DFT results

FeAl (Pm-3m) (in tension along [111], other stresses relaxed) was studied in DFT-PBEsol, where its true tensile stress (at 15% tensile strain) equals 28.5 GPa. Within DFT-PBEsol, HfN (Fm-3m) (in tension along [110], other stresses relaxed) (remark: past the first instability in r2SCAN) is found to have a true tensile stress (at 35% tensile strain) of 50.5 GPa, a true tensile stress (at 37.5% tensile strain) of 50.3 GPa, a true tensile stress (at 40% tensile strain) of 49.8 GPa and a true tensile stress (at 42.5% tensile strain) of 48.9 GPa. Al3Sc (Pm-3m) (L12 structure, in uniaxial strain normal to (110), lateral lattice held) was studied in DFT-PBEsol (remark: past the first instability in r2SCAN), where its true tensile stress (at 24% tensile strain) equals 14.4 GPa, its true tensile stress (at 27% tensile strain) equals 14.8 GPa, its true tensile stress (at 30% tensile strain) equals 15.2 GPa, its true tensile stress (at 33% tensile strain) equals 15.5 GPa, its true tensile stress (at 36% tensile strain) equals 15.5 GPa and its true tensile stress (at 39% tensile strain) equals 15.4 GPa. Within DFT-r2SCAN, an ordered alloy formed by replacing 1 out of every 8 Ga atoms with B in GaAs (F-43m) (neutral Ga7BAs8 cell of symmetry F-43m, in tension along [111], other stresses relaxed) (remark: the structure may change to another form before the highest stress) is found to have a true tensile stress (at 10% tensile strain) of 9.55 GPa, a true tensile stress (at 12.5% tensile strain) of 10.0 GPa, a true tensile stress (at 13.8% tensile strain) of 10.4 GPa, a true tensile stress (at 15% tensile strain) of 10.8 GPa, a true tensile stress (at 17.5% tensile strain) of 11.3 GPa and a true tensile stress (at 20% tensile strain) of 11.1 GPa. Within DFT-PBEsol, CoSi (P213) (B20 structure, in tension along [110], other stresses relaxed) is found to have a true tensile stress (at 1% tensile strain) of 3.12 GPa, a true tensile stress (at 2.5% tensile strain) of 7.49 GPa, a true tensile stress (at 5% tensile strain) of 13.8 GPa, a true tensile stress (at 7.5% tensile strain) of 18.8 GPa, a true tensile stress (at 10% tensile strain) of 22.9 GPa and a true tensile stress (at 12.5% tensile strain) of 25.6 GPa. ZrN (Fm-3m) (in uniaxial strain normal to (100), lateral lattice held) was studied in RPBE (remark: past the first instability in r2SCAN), where its true tensile stress (at 12% tensile strain) equals 28.1 GPa, its true tensile stress (at 13.1% tensile strain) equals 28.2 GPa, its true tensile stress (at 15% tensile strain) equals 27.8 GPa and its true tensile stress (at 18% tensile strain) equals 26.6 GPa. Within DFT-PBEsol, TiO2 (I41/amd) (anatase structure, in tension along [110], other stresses relaxed) (remark: past the first instability in r2SCAN) is found to have a true tensile stress (at 7.5% tensile strain) of 13.1 GPa, a true tensile stress (at 10% tensile strain) of 17.4 GPa, a true tensile stress (at 12.5% tensile strain) of 21.6 GPa, a true tensile stress (at 15% tensile strain) of 25.6 GPa, a true tensile stress (at 17.5% tensile strain) of 29.3 GPa and a true tensile stress (at 20% tensile strain) of 32.7 GPa. SiC (F-43m) (in uniaxial strain normal to (100), lateral lattice held) was studied in DFT-PBEsol (remark: past the first instability in r2SCAN), where its true tensile stress (at 33% tensile strain) equals 88.1 GPa, its true tensile stress (at 36% tensile strain) equals 88.2 GPa and its true tensile stress (at 39% tensile strain) equals 86.2 GPa.